Simulation summary

- NbTaN₂ (space group Amm2, no. 38): LDA (remark: doubtful: it includes the strain energy of another functional's geometry) mixing energy relative to NbN and TaN in the P63/mmc structure -5.333 meV/atom